Calculated properties

Q: What does r2SCAN+rVV10 give for one Sn atom on free-standing graphene with a divacancy whose 4 rim atoms are replaced by N and O in turn (remark: this method missed its lab check)?
A: The maximum binding energy over all sites, relative to the free atom (positive = bound) is 2.69 eV, the ΔE<sub>TS</sub> for atom permeation, referenced to the gas-phase atom is -0.52 eV, the adsorption energy at the most stable site relative to bulk Sn, negative if more stable than the bulk is 0.70 eV, the energy of the penetration transition state referenced to bulk Sn is 2.87 eV, the energy at the most stable site relative to an adatom on the pristine sheet is -2.22 eV and the energy relative to an adatom on the pristine sheet at the transition state for passing through is -0.06 eV.

Q: What does rev-vdW-DF2 on r2SCAN+rVV10 geometries give for one Li adatom on freestanding monolayer h-BN with a single V_B, in-plane lattice expanded by 6% biaxially (remark: the same calculation in r2SCAN+rVV10 missed its lab check)?
A: The maximum binding energy over all sites, relative to the free atom (positive = bound) is 5.13 eV, the ΔE<sub>TS</sub> for atom permeation, referenced to the gas-phase atom is -4.51 eV, the energy at the most stable site relative to an adatom on the pristine sheet is -4.93 eV and the energy relative to an adatom on the pristine sheet at the transition state for passing through is -4.32 eV.

Task: estimate the RPBE on rescaled r2SCAN geometries result for the O-O pair (interstitial O) in Rh (Fm-3m) (108-site supercell, 2.65 Å apart, sharing 1 host neighbour, each O beside 4 Rh) (remark: not checked against measurements; the interaction reaches far, so further shells and periodic images may matter).
Answer: binding energy E<sub>b</sub> (positive values indicate an attractive interaction) 0.067 eV

Task: estimate the HSE06+rVV10 on r2SCAN+rVV10 geometries result for single Cs atom on freestanding graphene with a H-terminated four-atom hole (one C and its three neighbours), one H on each of 6 rim atoms (remark: the same calculation in r2SCAN+rVV10 missed its lab check).
Answer: maximum binding energy over all sites, relative to the free atom (positive = bound) 2.18 eV, ΔE<sub>TS</sub> for atom permeation, referenced to the gas-phase atom 1.06 eV, energy at the most stable site relative to an adatom on the pristine sheet -0.53 eV and energy relative to an adatom on the pristine sheet at the transition state for passing through 2.71 eV

Q: What does PBEsol on rescaled r2SCAN geometries give for the Ru_Cu-O_i pair in copper (#225) (separated by 3.09 Å, 3 host atoms adjacent to both, 6 Cu around O, 108-site supercell) (remark: not checked against measurements)?
A: The binding energy E<sub>b</sub> (positive values indicate an attractive interaction) is -0.118 eV.

Q: What does rev-vdW-DF2 on r2SCAN+rVV10 geometries give for single Ni atom on freestanding 1H-MoS<sub>2</sub> monolayer with one S vacancy in the top S layer (remark: the same calculation in r2SCAN+rVV10 missed its lab check)?
A: The maximum binding energy over all sites, relative to the free atom (positive = bound) is 4.40 eV, the ΔE<sub>TS</sub> for atom permeation, referenced to the gas-phase atom is -0.34 eV, the energy at the most stable site relative to an adatom on the pristine sheet is -0.97 eV and the energy relative to an adatom on the pristine sheet at the transition state for passing through is 3.08 eV.

Q: What does RPBE on rev-vdW-DF2 geometries give for isolated Cs atom on a suspended pristine 1H-NbS<sub>2</sub> monolayer (remark: the same calculation in r2SCAN+rVV10 missed its lab check)?
A: The maximum binding energy over all sites, relative to the free atom (positive = bound) is 3.30 eV and the ΔE<sub>TS</sub> for atom permeation, referenced to the gas-phase atom is 11.19 eV.

Q: What does RPBE on r2SCAN+rVV10 geometries give for one Rh atom on a free-standing octahedral (1T) TiS<sub>2</sub> monolayer missing one S atom from its upper face (remark: the same calculation in r2SCAN+rVV10 missed its lab check)?
A: The maximum binding energy over all sites, relative to the free atom (positive = bound) is 4.27 eV, the ΔE<sub>TS</sub> for atom permeation, referenced to the gas-phase atom is -2.72 eV, the energy at the most stable site relative to an adatom on the pristine sheet is -0.17 eV and the energy relative to an adatom on the pristine sheet at the transition state for passing through is 1.37 eV.

Q: What does RPBE on rescaled r2SCAN geometries give for the Si_Al-N_i pair in aluminum (#225) (108-site supercell, pair separation 4.37 Å, 1 common host neighbor, N coordinated by 4 Al) (remark: not checked against measurements; takes r2SCAN's k-mesh correction, which is too large for this functional)?
A: The binding energy E<sub>b</sub> (positive values indicate an attractive interaction) is -0.018 eV.

Task: estimate the HSE06+rVV10 on r2SCAN+rVV10 geometries result for a lone W atom on free-standing graphene with a V3 trivacancy (remark: the same calculation in r2SCAN+rVV10 missed its lab check).
Answer: maximum binding energy over all sites, relative to the free atom (positive = bound) 9.96 eV and energy at the most stable site relative to an adatom on the pristine sheet -9.41 eV

Q: What does r2SCAN+rVV10 give for isolated Nb atom on a suspended pristine 1T-ZrS<sub>2</sub> monolayer (remark: this method missed its lab check; may not be converged)?
A: The maximum binding energy over all sites, relative to the free atom (positive = bound) is 5.00 eV, the ΔE<sub>TS</sub> for atom permeation, referenced to the gas-phase atom is -2.38 eV, the adsorption energy at the most stable site relative to bulk Nb, negative if more stable than the bulk is 1.76 eV and the energy of the penetration transition state referenced to bulk Nb is 4.38 eV.

Task: estimate the rev-vdW-DF2 on r2SCAN+rVV10 geometries result for one Sb atom on free-standing monolayer 1H-WSe2 with O in place of one Se of the upper face (remark: the same calculation in r2SCAN+rVV10 missed its lab check).
Answer: maximum binding energy over all sites, relative to the free atom (positive = bound) 0.43 eV, ΔE<sub>TS</sub> for atom permeation, referenced to the gas-phase atom 4.62 eV, energy at the most stable site relative to an adatom on the pristine sheet -0.13 eV and energy relative to an adatom on the pristine sheet at the transition state for passing through 4.91 eV

Task: estimate the r2SCAN+rVV10 result for one Cr atom on a free-standing graphene monolayer with a divacancy and 4 substitutional N at its rim (remark: this method missed its lab check).
Answer: maximum binding energy over all sites, relative to the free atom (positive = bound) 7.06 eV, adsorption energy at the most stable site relative to bulk Cr, negative if more stable than the bulk -3.31 eV and energy at the most stable site relative to an adatom on the pristine sheet -6.64 eV

Q: What does r2SCAN+rVV10 give for one Cs atom on free-standing monolayer 1H-MoS2 with a vacancy of one Mo and three of its S neighbours (cut from the upper face) (remark: this method missed its lab check)?
A: The maximum binding energy over all sites, relative to the free atom (positive = bound) is 3.31 eV, the ΔE<sub>TS</sub> for atom permeation, referenced to the gas-phase atom is 1.99 eV, the adsorption energy at the most stable site relative to bulk Cs, negative if more stable than the bulk is -2.53 eV, the energy of the penetration transition state referenced to bulk Cs is 2.77 eV, the energy at the most stable site relative to an adatom on the pristine sheet is -1.13 eV and the energy relative to an adatom on the pristine sheet at the transition state for passing through is 4.17 eV.

Q: What does RPBE on r2SCAN+rVV10 geometries give for one Fe atom on free-standing monolayer 1H-MoSe2 with one Mo vacancy (remark: the same calculation in r2SCAN+rVV10 missed its lab check)?
A: The maximum binding energy over all sites, relative to the free atom (positive = bound) is 7.55 eV and the energy at the most stable site relative to an adatom on the pristine sheet is -6.38 eV.

Q: What does r2SCAN+rVV10 give for single Au atom on a pristine 2D GaS sheet, one monolayer thick and freestanding (remark: this method missed its lab check)?
A: The maximum binding energy over all sites, relative to the free atom (positive = bound) is 1.51 eV, the ΔE<sub>TS</sub> for atom permeation, referenced to the gas-phase atom is 0.16 eV, the adsorption energy at the most stable site relative to bulk Au, negative if more stable than the bulk is 2.31 eV and the energy of the penetration transition state referenced to bulk Au is 3.97 eV.

Q: What does RPBE on rev-vdW-DF2 geometries give for one Ir atom on free-standing monolayer 1H-TaS2 with O in place of one S of the upper face (remark: the same calculation in r2SCAN+rVV10 missed its lab check)?
A: The maximum binding energy over all sites, relative to the free atom (positive = bound) is 5.79 eV, the ΔE<sub>TS</sub> for atom permeation, referenced to the gas-phase atom is -2.49 eV, the energy at the most stable site relative to an adatom on the pristine sheet is -1.31 eV and the energy relative to an adatom on the pristine sheet at the transition state for passing through is 1.99 eV.

Q: What does rev-vdW-DF2 give for single Hf atom on freestanding 1H-TaS<sub>2</sub> monolayer with one S vacancy in the top S layer (remark: the same calculation in r2SCAN+rVV10 missed its lab check)?
A: The maximum binding energy over all sites, relative to the free atom (positive = bound) is 6.58 eV, the ΔE<sub>TS</sub> for atom permeation, referenced to the gas-phase atom is -4.29 eV, the adsorption energy at the most stable site relative to bulk Hf, negative if more stable than the bulk is -0.10 eV, the energy of the penetration transition state referenced to bulk Hf is 2.19 eV, the energy at the most stable site relative to an adatom on the pristine sheet is 0.57 eV and the energy relative to an adatom on the pristine sheet at the transition state for passing through is 2.86 eV.

Task: estimate the r2SCAN+rVV10 result for one Mo adatom on unsupported graphene with one missing C atom, under 2% biaxial tension (remark: this method missed its lab check).
Answer: maximum binding energy over all sites, relative to the free atom (positive = bound) 7.50 eV, ΔE<sub>TS</sub> for atom permeation, referenced to the gas-phase atom -3.79 eV, adsorption energy at the most stable site relative to bulk Mo, negative if more stable than the bulk -1.51 eV, energy of the penetration transition state referenced to bulk Mo 2.20 eV, energy at the most stable site relative to an adatom on the pristine sheet -7.13 eV and energy relative to an adatom on the pristine sheet at the transition state for passing through -3.43 eV

Q: What does HSE06+rVV10 on r2SCAN+rVV10 geometries give for Ir single atom on defective free-standing 1H-WSe<sub>2</sub> monolayer with a seven-atom vacancy (1 W + its 6 Se neighbours) (remark: the same calculation in r2SCAN+rVV10 missed its lab check; the empty opening is metastable)?
A: The maximum binding energy over all sites, relative to the free atom (positive = bound) is 8.07 eV and the energy at the most stable site relative to an adatom on the pristine sheet is -5.57 eV.

Task: estimate the PBEsol on rescaled r2SCAN geometries result for the Ti_Ir-C_i pair in iridium (#225) (108-site supercell, pair separation 4.31 Å, 1 common host neighbor, C coordinated by 6 Ir) (remark: not checked against measurements; the interaction reaches far, so further shells and periodic images may matter).
Answer: binding energy E<sub>b</sub> (positive values indicate an attractive interaction) 0.097 eV

Q: What does RPBE on r2SCAN+rVV10 geometries give for one Fe atom on substrate-free monolayer 1H-MoS<sub>2</sub> with a Mo-centred vacancy including three of its first-shell S atoms (cut from the top face) (remark: the same calculation in r2SCAN+rVV10 missed its lab check)?
A: The maximum binding energy over all sites, relative to the free atom (positive = bound) is 4.93 eV and the energy at the most stable site relative to an adatom on the pristine sheet is -3.36 eV.

Q: What does rev-vdW-DF2 on r2SCAN+rVV10 geometries give for single Co atom on suspended graphene with a one-ring pore (six C atoms removed) and N substituted at its 6 rim sites (remark: the same calculation in r2SCAN+rVV10 missed its lab check)?
A: The maximum binding energy over all sites, relative to the free atom (positive = bound) is 4.30 eV and the energy at the most stable site relative to an adatom on the pristine sheet is -3.52 eV.

Task: estimate the HSE06+rVV10 on r2SCAN+rVV10 geometries result for one Zn atom on a free-standing 1H-MoS<sub>2</sub> sheet with an isolated Mo vacancy (remark: the same calculation in r2SCAN+rVV10 missed its lab check).
Answer: maximum binding energy over all sites, relative to the free atom (positive = bound) 4.20 eV and energy at the most stable site relative to an adatom on the pristine sheet -3.99 eV

Q: What does RPBE on r2SCAN+rVV10 geometries give for one Bi atom on a free-standing 1H-WS<sub>2</sub> sheet with an isolated W vacancy (remark: the same calculation in r2SCAN+rVV10 missed its lab check)?
A: The maximum binding energy over all sites, relative to the free atom (positive = bound) is 1.83 eV, the ΔE<sub>TS</sub> for atom permeation, referenced to the gas-phase atom is 0.09 eV, the energy at the most stable site relative to an adatom on the pristine sheet is -1.91 eV and the energy relative to an adatom on the pristine sheet at the transition state for passing through is 0.02 eV.

Task: estimate the HSE06+rVV10 on r2SCAN+rVV10 geometries result for V/h-BN (one V atom, pristine unsupported monolayer) (remark: the same calculation in r2SCAN+rVV10 missed its lab check).
Answer: maximum binding energy over all sites, relative to the free atom (positive = bound) 0.55 eV and ΔE<sub>TS</sub> for atom permeation, referenced to the gas-phase atom 4.95 eV

Task: estimate the rev-vdW-DF2 on r2SCAN+rVV10 geometries result for single Cr atom on freestanding 1H-MoSe<sub>2</sub> monolayer with one Se vacancy in the top Se layer (remark: the same calculation in r2SCAN+rVV10 missed its lab check).
Answer: maximum binding energy over all sites, relative to the free atom (positive = bound) 2.91 eV, ΔE<sub>TS</sub> for atom permeation, referenced to the gas-phase atom -0.40 eV, energy at the most stable site relative to an adatom on the pristine sheet -1.77 eV and energy relative to an adatom on the pristine sheet at the transition state for passing through 0.75 eV

Task: estimate the HSE06+rVV10 on r2SCAN+rVV10 geometries result for isolated Ru atom on substrate-free 1T-PtSe<sub>2</sub> single layer with a cross-layer Se vacancy pair on nearest-neighbour top and bottom sites (remark: the same calculation in r2SCAN+rVV10 missed its lab check; a lower state that displaces an atom of the sheet isn't counted).
Answer: maximum binding energy over all sites, relative to the free atom (positive = bound) 4.90 eV and energy at the most stable site relative to an adatom on the pristine sheet -2.36 eV

Q: What does rev-vdW-DF2 on r2SCAN+rVV10 geometries give for one Pd atom on free-standing graphene with a six-atom hole (one ring) whose 6 rim atoms are replaced by O (remark: the same calculation in r2SCAN+rVV10 missed its lab check)?
A: The maximum binding energy over all sites, relative to the free atom (positive = bound) is 1.51 eV, the ΔE<sub>TS</sub> for atom permeation, referenced to the gas-phase atom is -0.41 eV, the energy at the most stable site relative to an adatom on the pristine sheet is -0.21 eV and the energy relative to an adatom on the pristine sheet at the transition state for passing through is 0.90 eV.

Q: What does RPBE on r2SCAN+rVV10 geometries give for one Mn atom on a free-standing 1H-WS<sub>2</sub> sheet with an isolated W vacancy (remark: the same calculation in r2SCAN+rVV10 missed its lab check)?
A: The maximum binding energy over all sites, relative to the free atom (positive = bound) is 7.85 eV and the energy at the most stable site relative to an adatom on the pristine sheet is -7.90 eV.

Q: What does RPBE on r2SCAN+rVV10 geometries give for a lone gold (Au) atom on free-standing pristine monolayer 1H-WSe<sub>2</sub>, lattice stretched 4% in both in-plane directions (remark: the same calculation in r2SCAN+rVV10 missed its lab check)?
A: The maximum binding energy over all sites, relative to the free atom (positive = bound) is 0.27 eV and the ΔE<sub>TS</sub> for atom permeation, referenced to the gas-phase atom is 2.37 eV.

Task: estimate the HSE06+rVV10 on r2SCAN+rVV10 geometries result for one Pd atom on free-standing single-layer h-BN with a one-ring hole of six atoms, mono-H-terminated at its 6 rim atoms (remark: the same calculation in r2SCAN+rVV10 missed its lab check).
Answer: maximum binding energy over all sites, relative to the free atom (positive = bound) 1.16 eV, ΔE<sub>TS</sub> for atom permeation, referenced to the gas-phase atom -1.13 eV, energy at the most stable site relative to an adatom on the pristine sheet -0.17 eV and energy relative to an adatom on the pristine sheet at the transition state for passing through -0.14 eV